DFT results

CCSD(T)//ωB97X-D3(BJ) run on the gas-phase dissociative electron attachment e⁻ + AlH(NCO) → Al(NCO) + H⁻ (remark: not checked against measurements) finished: thermodynamic energy threshold E_thr at 0 K = 0.83 eV
transition-state theory on optB88-vdW//r2SCAN+rVV10 run on amorphous HfO2 surface bearing 6.7 OH groups per nm², reaction O-H* + AlMe2(OiPr) → O-AlMe2* + iPrOH (AlMe2(OiPr) = isopropoxodimethylaluminium), 1.19 nm² periodic slab, gas held at 10 Pa (remark: r2SCAN+rVV10 missed its lab check on sticking probabilities; includes a rearrangement of the surface; one patch of a glass that a learned potential made) finished: log10(net TOF / s⁻¹) at 150 °C, without competing reactions = 4.4, log10(net TOF / s⁻¹) at 250 °C, without competing reactions = 4.3, log10(net TOF / s⁻¹) at 350 °C, without competing reactions = 4.3, log10(net TOF / s⁻¹) at 450 °C, without competing reactions = 4.3
rev-vdW-DF2//r2SCAN+rVV10 run on AsH3 on the Si(100)-(2×1):H surface, one H on every dimer atom, molecular adsorption, coverage 0.85 nm⁻² (remark: not checked against measurements) finished: ΔE_ads (negative means binding) = -0.19 eV
r2SCAN+rVV10 run on methylated amorphous SiO2 (a model of SiOCH), with 2.8 Si-CH3 and 1.4 OH per nm², AlCl3 adsorbed, 1.45 nm² cell (remark: one patch of a glass that a learned potential made; the slab may have a lower form) finished: shortest distance from the molecule's Al to the surface's O = 1.89 angstrom, adsorbate net charge from Bader analysis = 0.01 e
r2SCAN run on amorphous indium gallium oxide with an atomic In:Ga ratio of 2:1, In atom (bonded to 4 O and 1 H; to 5 O without the defect; 1.92 Å from the defect) at interstitial H (charge -1; as H on metal; nearest metals In at 1.9 Å, In at 1.9 Å, In at 2.8 Å, In at 3.0 Å and In at 3.3 Å) (remark: such values missed their lab check, which had only other elements; a learned potential made the glass; usually not the lowest form at this charge; includes a lasting rearrangement of the glass) finished: QCC C_Q for In-115 = -143 MHz, electric-field-gradient (EFG) asymmetry η = 0.61
HSE06 on r2SCAN geometries run on a-InGaZnO (In:Ga:Zn = 5:1:6), O atom (bonded to 1 In, 1 Ga and 2 Zn; 3.28 Å from the defect) at interstitial H (charge -1; as H on metal; nearest metals Zn at 1.6 Å, Zn at 1.7 Å, In at 2.7 Å, In at 3.4 Å and Ga at 3.6 Å) (remark: such values missed their lab check; a learned potential made the glass; usually not the lowest form at this charge; includes a lasting rearrangement of the glass) finished: NQCC C_Q for ¹⁷O = 3.95 MHz
DD-PBE0 run on nitrogen incorporated in place of oxygen in the amorphous InGaZnO4 network, at an O site originally bonded to Ga at 1.93 Å, Zn at 1.95 Å, Ga at 1.97 Å (remark: a learned potential made the glass; not checked against measurements, and a related check on crystals missed; one site in one model) finished: energy change on filling the oxygen vacancy from ½N2 (charge 0 before and -1 after, Fermi level at the conduction band edge, negative if favourable) = 0.26 eV, energy change on filling the oxygen vacancy from ½N2 (charge +2 before and -1 after, Fermi level at the conduction band edge, negative if favourable) = 0.63 eV
ωB97M-V/SMD//B3LYP-D4 run on first transition state in the aqueous cleavage of the Si-B bond of SiH2(OH)-BH3⁻ (a cluster model of boron-doped silicon) by HF, 3 further explicit waters, etchant at 1 mol/L, direct path with no adduct; at this point: H transfer finished: Wiberg bond index (WBI) for the Si-B bond to the departing group = 0.96, partial charge on the central Si from IAO population analysis = 0.99 e, leaving-boron IAO charge = -0.59 e
HSE06 on r2SCAN geometries run on amorphous In-Ga-Zn oxide (In:Ga:Zn = 3:2:1), O atom (neighbours Ga at 1.99 Å (which has 5 O), In at 2.08 Å (5 O), In at 2.13 Å (5 O), In at 2.63 Å (6 O); 2.96 Å from the defect) at an O vacancy (charge +1; the missing O was bonded to 1 In, 1 Ga and 1 Zn; nearest metals In at 2.2 Å, Ga at 2.5 Å, Zn at 2.6 Å, Zn at 2.7 Å and In at 3.4 Å) (remark: not checked against measurements; a learned potential made the glass; it may ionize in a larger cell; this form is never the stable one in HSE06) finished: ¹⁷O Fermi contact term = -67.4 MHz, smallest-magnitude principal value of the ¹⁷O hyperfine tensor = -61.8 MHz, ¹⁷O HFC tensor principal value of intermediate magnitude = -62.3 MHz, ¹⁷O hyperfine principal value (largest in magnitude) = -78.0 MHz
RPBE run on fcc cobalt, substitutional P impurity (P_Co) (remark: this method missed its lab check) finished: hydrostatic strain-induced shift in formation energy at ΔV/V = -1.5% = -27 meV, hydrostatic strain-induced shift in formation energy at ΔV/V = +1.5% = 27 meV, ΔEf at -2% biaxial strain in the (111) plane = -68 meV, ΔEf at +2% biaxial strain in the (111) plane = 35 meV, change in defect formation energy at -1% strain under uniaxial stress along [100] = -7 meV, change in defect formation energy at +1% strain under uniaxial stress along [100] = 3 meV
r2SCAN+rVV10 run on β-ZrF4(100) plus one ZrF4 formula unit, reaction Zr(C2H5)2* + F* + Zn(C2H5)2(g) → Zr(C2H5)3* + ZnF(C2H5)(g) at the added Zr atom (originally bonded to 6 F), lateral cell area of 1.54 nm² (remark: not checked against measurements) finished: energy change on ligand uptake = 2.01 eV
r2SCAN run on intact Ge–Ge bond close to the GeO2/Ge(001) interface, 1.1 Å into the Ge from interface 1, total charge +1, reaction: Ge-H-Ge → Ge-Ge + H on a nearby anion (remark: one path at one site in one model; more than one step, with one saddle converged; the products have a lower arrangement; only H's modes are counted; not checked against measurements) finished: zero-point energy contribution to the forward reaction barrier for hydrogen (¹H) = -0.082 eV, change in forward barrier height due to zero-point energy, deuterated = -0.058 eV, zero-point contribution to the barrier of the back reaction with hydrogen = -0.198 eV, zero-point vibrational energy correction to the reverse activation barrier, deuterium isotope = -0.140 eV, zero-point energy correction to the reaction energy, with hydrogen = 0.116 eV, change in reaction energy due to zero-point energy, deuterated = 0.082 eV
PBEsol run on interstitial oxygen at the coincidence interface joining Si-terminated CoSi2(111) and N-terminated WC-type TaN(0001), areal solute density 1/0.86 nm⁻², commensurate 7:12 surface cells, θ = 10.9°, ε(TaN) = -2.2%, -2.2% (remark: the same calculation in r2SCAN missed its lab check; an idealized interface, with no sites tried inside the TaN; a lower structure may exist; the clean interface may be only metastable; the fracture surfaces are metastable; a lower, rearranged form isn't counted; the conductor would break within itself first) finished: ΔW_sep per solute atom (Rice-Wang), solute on the CoSi2 fracture surface, negative for embrittlement = -0.35 eV
TASK on r2SCAN geometries run on R3m InGaZnO4 with Hf substituted for 6.25% of the In atoms (7.7×10²⁰ cm⁻³), crystal with Ga and Zn in separate layers, periodic array of neutral dopants, at the undoped r2SCAN lattice, site symmetry 3m, no spin-orbit coupling (remark: not checked against measurements; another form is close in energy, and other methods may prefer it) finished: mean energy of the Hf d level in the conduction band relative to the VBM = 5.80 eV, onset of the Hf d band within the conduction band, measured from the valence band top = 5.49 eV, energy above the valence band edge of the top of the Hf d level in the conduction band = 6.32 eV, occupancy of the Hf d level in the conduction band = 0.0 %, Hf contribution to the Hf d-derived level in the conduction band = 44 %
r2SCAN ΔSCF run on beta-Si3N4 in P63/m, interstitial Ir, charge -1, atom: Ir with 4 N at 2.15 to 2.78 Å and 4 Si at 2.29 to 2.72 Å, part of the defect (remark: such values missed their lab check, which had only other elements; the frozen core may make Ir's shifts too large) finished: Ir 4f XPS chemical shift vs. interstitial Ir (q = -3) = 1.05 eV, initial-state Ir 4f binding-energy shift with respect to the Ir interstitial with charge -3 = 1.08 eV, final-state component of the Ir 4f CLS (vs. Ir_i with q = -3) = -0.03 eV
HSE06 run on Zr3Cu4Ge2 in P-62m, structure optimized with r2SCAN finished: ballistic conductance per unit area across the (0001) plane = 0.212 ×10¹⁵ S/m², ballistic conductance per unit area across the (10-10) plane = 0.216 ×10¹⁵ S/m², ballistic conductance per unit area across the (11-20) plane = 0.216 ×10¹⁵ S/m², ballistic conductance per unit area across the (10-11) plane = 0.226 ×10¹⁵ S/m²